First-principles data

[LDA on r2SCAN+rVV10 geometries] freestanding (111)-oriented cubic Fm-3m HfO2 thin film with a thickness of 5 cation layers, with 1 HF taken up on each face per 44 Å² cell (remark: not checked against measurements; the film left that phase as it relaxed, and what it became depends on the search; the bare film was held to its symmetry): reaction energy per HF taken up by the bare film (negative if exothermic) = -2.729 eV
[HSE06 ΔSCF on r2SCAN+rVV10 geometries] α-cristobalite SiO2(101) with 4.9 single silanols per nm², N atom (in C4H12NO3Si; bonded to 2 C and Si; accepting an H bond from O) of the adsorbed product of the step O-SiMe2(NMe2)* + O3 → O-SiMe(NMe2)(OOOMe)* (earlier: SiMe2(NMe2)2 binds at O-H and loses NMe2 as HNMe2), coverage 0.61 per nm² (remark: not checked against measurements; the product may have lower forms): change in N 1s binding energy from that of N bonded to one Si and 2 C in bis(dimethylamino)dimethylsilane vapour = 0.88 eV
[LAK on r2SCAN geometries] amorphous In-Ga-Zn oxide (In:Ga:Zn = 2:2:1), In atom (bonded to 6 O; to 5 O without the defect; 2.98 Å from the defect) at interstitial H (charge +1; as a hydroxyl; nearest metals In at 2.7 Å, Zn at 2.9 Å, In at 3.0 Å, Zn at 3.0 Å and In at 3.0 Å) (remark: such values missed their lab check, which had only other elements; a learned potential made the glass; includes a lasting rearrangement of the glass): quadrupole coupling constant C_Q of ¹¹⁵In = -182 MHz
[harmonic transition-state theory on optB88-vdW//rev-vdW-DF2] the reaction Rh(EtCp)(chd)* + O* → Rh(cyclo[C(CHCH3)CHCHCHCH])(chd)* + OH* on Rh(100), chd: 1,3-cyclohexadiene (remark: the same calculation in rev-vdW-DF2 missed its lab check on barriers): log10 of the forward rate constant in site⁻¹ s⁻¹ at 200 °C and unit coverages = 4.6, log10 of the forward rate constant in site⁻¹ s⁻¹ at 300 °C and unit coverages = 6.0, log10 of the forward rate constant in site⁻¹ s⁻¹ at 400 °C and unit coverages = 7.0
[hybrid DFT (HSE06)] V_As close to the interface of Al2O3 and As-terminated GaAs(001), 9.4 Å into the GaAs from interface 1, the upper As-terminated (001) face of GaAs against Al2O3, at a site bonded to 4 Ga (remark: one site in one model; the defect moves or rebonds away from this site; this method missed its lab check): Fermi contact coupling of 69Ga at the atom carrying the most spin, charge state -2 = 620.7 MHz
[DFT (r2SCAN)] amorphous multicomponent oxide with In, Ga and Zn cations in a mole ratio of 4:1:1, O atom (bonded to 1 In, 1 Ga and 1 Zn; to 2 In and 1 Ga without the defect; 1.99 Å from the defect) at an O vacancy (charge +2; the missing O was bonded to 2 In, 1 Ga and 1 Zn; nearest metals Zn at 2.2 Å, Ga at 2.3 Å, In at 2.5 Å, In at 2.5 Å and Ga at 3.2 Å) (remark: such values missed their lab check; a learned potential made the glass; includes a lasting rearrangement of the glass; the sign means little, as η is near 1): ¹⁷O QCC (C_Q) = -5.00 MHz, quadrupolar asymmetry parameter η_Q = 0.95
[DD-PBE0 on HSE06 geometries] cubic yttria, defect pair of a F substitutional on O and an O vacancy defect, charge 0, spin 1/2, about C1 symmetry, nucleus: Y with 4 O at 2.22 to 2.35 Å and 1 F at 2.58 Å, with the most spin: spin density integrated over the atom's Voronoi cell = 0.299 electrons
[DFT (PBEsol)] diffusion of the interstitial H along the coincidence interface of Si-terminated NiSi2(111) with O-terminated α-quartz SiO2(0001), matched at 7:4 surface cells, rotated by 19.1°, SiO2 strained by 2.4% and 2.4% (remark: the same calculation in r2SCAN missed its lab check; an idealized interface; may depend on the cell's width; some host atoms leave their sites in the lowest form): segregation energy relative to the same defect in bulk NiSi2 (negative = favourable) = -1.62 eV
[r2SCAN+rVV10] polar orthorhombic (Pca21) HfO2 with Mg on 3.12% of the cation sites and Nb on 6.25% of the cation sites, stress-free, one quasi-random Hf29Nb2MgO64 cell, uniform polarization reversal with the polar and spacer layers swapping roles (remark: this method missed its lab check; another path to the same state is lower; real films switch at far lower fields): E_c,int from the path's maximum slope, forward direction = 14.7 MV/cm, intrinsic switching field from the maximum slope of the energy path, backward = 14.2 MV/cm
[rev-vdW-DF2//r2SCAN+rVV10] β-Si3N4(0001) (NH2: 6.0/nm², NH: 6.0/nm²), reaction N-H* + Ta(NtBu)(NMe2)3 → N-Ta(NtBu)(NMe2)2* + HNMe2 (first ligand exchange), 1.50 nm² cell (remark: not checked against measurements): binding energy of the reactant to the surface (negative if bound) = -0.78 eV, energy of reaction ΔE_r (reactants and products both separated) = -0.53 eV, reaction energy from isolated reactants to adsorbed products (before desorption) = -0.56 eV, energy required to desorb the gaseous product = 0.03 eV
[hybrid DFT (HSE06)] V_O near the a-ZrO2/a-SiO2 interface, 3.0 Å into the amorphous ZrO2 from interface 2, at a site bonded to 4 Zr, Fermi level at the VBM of amorphous ZrO2, against O2 molecules (remark: one site in one model; not checked against measurements): E_f (q = +1) = 1.44 eV, E_f (q = 0) = 5.83 eV
[LAK on r2SCAN geometries] amorphous indium-zinc oxide (2:1 In:Zn), O atom (bonded to 4 In; 2.76 Å from the defect) at an O vacancy holding one H (charge -1; as H on metal; the missing O was bonded to 3 In; nearest metals In at 1.8 Å, In at 2.0 Å, In at 3.0 Å, In at 3.5 Å and Zn at 3.5 Å) (remark: such values missed their lab check; a learned potential made the glass; it may ionize in a larger cell; metals trap two of the electrons, and in HSE06 such forms are almost never as stable as charge +1; includes a lasting rearrangement of the glass): ¹⁷O QCC (C_Q) = -1.55 MHz
[HSE06-D3(BJ)//r2SCAN+rVV10 with a ωB97M-V cluster correction] Si(100)-2×1 slab with the dangling bond of every dimer atom saturated by one H, reaction Si-H* + W(NtBu)2(NMe2)2 → Si-NMe2* + WH(NtBu)2(NMe2) (ligand's swap with surface hydrogen), 1.18 nm² cell (remark: not checked against measurements): binding energy of the reactant to the surface (negative if bound) = -0.89 eV, energy of reaction ΔE_r (reactants and products both separated) = -0.04 eV, reaction energy from isolated reactants to adsorbed products (before desorption) = -0.80 eV, energy required to desorb the gaseous product = 0.77 eV
[r2SCAN on HSE06 geometries] alpha-Al2O3 (R-3c), Cl on O's site next to Zr on Al's site, charge +1, spin 1/2, about C1 symmetry, nucleus: O with 3 Al at 1.80 to 1.96 Å and 1 Zr at 2.02 Å, 2.02 Å from the atom with the most spin (remark: in a test radical the isotropic part was over 25% off the all-electron value): ¹⁷O isotropic hyperfine coupling constant = -4.31 MHz, electron–nuclear dipolar coupling constant T for ¹⁷O (A∥ = A_iso + 2T) = -6.13 MHz
[HISS + transition-state theory with r2SCAN prefactors] H_i in a-In-Ga-O (In:Ga = 2:1), mean over sites (remark: a learned potential made the glass; not checked against measurements; only 9 of 32 sites gave a value; in r2SCAN it would probably ionise first at some sites; a larger cell would probably lower r2SCAN's barrier at most sites): common logarithm of the jump frequency in s⁻¹, lowest-barrier step from H on a metal to a hydroxyl group, charge -1, 100 °C = -4.9, common logarithm of the jump frequency in s⁻¹, lowest-barrier step from H on a metal to a hydroxyl group, charge -1, 250 °C = 0.3
[HSE06 ΔSCF on r2SCAN+rVV10 geometries] clean GaAs(110), O atom (bonded to Ru) of intact adsorbed RuO4, coverage 0.74 per nm² (remark: not checked against measurements; partly dissociated, with a bond stretched by over 18%; a bond of the surface opens; less sure, as electrons probably drifted into a level that the hole pulls down): O 1s BE shift (reference: O attached to Ru in RuO4 vapor) = -3.84 eV
[DFT (r2SCAN)] layered hexagonal ZnO alloyed with Be (25% of the cation sublattice), flat layers imposed, clamped to the wurtzite phase's (0001) plane at 0% biaxial strain, one quasi-random Zn36Be12O48 cell (remark: not checked against measurements): lattice parameter a = 3.097 angstrom, c-axis lattice parameter = 5.076 angstrom
[rev-vdW-DF2] Ni(CH2CHCH2)2(ads) on (Al,Ni)-terminated NiAl(110) with C2H5(ads) already present at 5.3 nm⁻², 0.94 nm² cell (remark: this method missed its lab check on clean surfaces; the layer has a lower arrangement that the search missed; it binds differently on the clean surface): change in adsorption energy relative to the clean surface (positive = weaker binding) = 0.50 eV
[PBEsol ΔSCF on r2SCAN+rVV10 geometries] clean AlN(10-10), C atom (in C2H5; bonded to 3 H and C) of reacted AlEt3 (split into C4H10Al (on Al and N) and C2H5 (on Al)), coverage 1.08 per nm² (remark: not checked against measurements; other products may be lower): shift in carbon 1s binding energy from that of carbon bonded to 3 H and one C in the gas-phase AlEt3 monomer = -0.70 eV
[DFT (r2SCAN)] MgZnO2 (Pmc21), interstitial Si atom, an ordered alloy: Q_Bader(Si), q = +4 = 3.30 e, Q_Bader(Si), q = +2 = 2.37 e
[DFT (r2SCAN)] dinickel silicide (Pnma), S at a vacancy trap on the Si sublattice, S next to 9 Ni, including the vacancy's formation, S taken from H2S with release of H2, removed Si referred to the pure element (remark: not checked against measurements): solution energy without ZPE correction = 2.09 eV, dissolution energy including zero-point vibrational energy = 2.00 eV
[rev-vdW-DF2] clean iridium (111) surface, ordered monolayer of the alkyne C6H10 (R-C≡CH → RCC* + ½ H2, R = butyl), 3.93 molecules per nm², 1 per cell (remark: this kind of calculation missed its lab check): height of the monolayer's topmost atom above that of the uncoated surface, excluding hydrogen atoms = 5.5 angstrom
[RPBE on r2SCAN+rVV10 geometries] a shorted capacitor of wurtzite Al0.67Sc0.33N (0001) between Mo(110) electrodes, 8 cation planes thick, ordered alloy with zigzag chains of the rarer cation, bcc Mo strained to fit the film, abrupt single-domain model, with 1 N removed and 1 O added for each outermost cation at its top interface, polarized away from the top interface (remark: not checked against measurements): top-interface n-type SBH change from its stoichiometric value = -0.05 eV
[DD-RSH-CAM] MgZnSe2 (P-4m2), Rh substitutional on Mg, an ordered alloy: lowest value of q among the stable charge states = -1 e
[r2SCAN with HSE06 band edges] beta-molybdenum disilicide (P6222), interstitial Ar atom, in the growth that favours it most, with chemical potentials relative to the elements of 0 eV for Ar (remark: an unsure finite-size correction; a lower state may be missing; not checked against measurements): energy of formation for net charge -2 with the electron chemical potential at the VBM = 15.45 eV
[DFT (PBEsol)] zinc blende ZnO doped with Al on 12.5% of cation sites, charge-compensated by cation vacancies on 6.25% of cation sites, stress-free, one quasi-random Zn39Al6O48 cell (remark: not checked against measurements): energy above the wurtzite phase = 19.6 meV per formula unit
[r2SCAN+rVV10] pristine Au(111) surface, reaction WF6 → WF5* + F* (dissociative adsorption), 1.16 nm² cell: d(W–F) at the TS (bond cleaved) = 3.17 angstrom, lower limit of the transition-state imaginary frequency = 76 cm^-1
[r2SCAN with semicore states] amorphous multicomponent oxide with In, Ga and Zn cations in a mole ratio of 3:2:1, In atom (bonded to 5 O at 2.05 to 2.20 Å), defect-free, quenched sample 5 (remark: such values missed their lab check, which had only other elements; a learned potential made the glass): quadrupole coupling constant C_Q of ¹¹⁵In = 322 MHz
[r2SCAN+rVV10] pristine (0001) facet of hexagonal-phase La2O3, surface O atom (bonded to O and 3 La; 1.5 Å below the adsorbate-free surface's top heavy atom) beside reacted XeF2 (split into Xe (on La) and 2 × F (on La)), coverage 0.83 per nm² (remark: other products may be lower): d_O-O = 1.46 angstrom, shortest O–La bond length = 2.41 angstrom, longest O-La bond distance = 2.56 angstrom
[HISS] O vacancy with added 2 H near the interface of Al-doped HfO2/SiO2 on Si(001), 0.5 Å into the amorphous SiO2 from interface 2, the first interface of SiO2 with HfO2 (remark: one site in one model; includes a wider rearrangement of the stack; the passivant doesn't stay bonded at the defect; not checked against measurements): E_b relative to 2 free H atoms (positive if bound), at fixed charge q = +2 = 4.67 eV
[r2SCAN+rVV10] zb-ZnO:Li,Ga with Li on 25% and Ga on 25% of cation sites, stress-free, one quasi-random Zn24Li12Ga12O48 cell (remark: not checked against measurements): energy above the wurtzite phase = 15.6 meV per formula unit
[BEEF-vdW on rev-vdW-DF2 geometries] bare Al(111), ordered monolayer of the carboxylic acid C13H10O2 (R-COOH → RCOO* + ½ H2, R = biphenyl-4-yl), 4.84 molecules per nm², 2 per cell (remark: not checked against measurements): φ (uncoated substrate) = 4.27 eV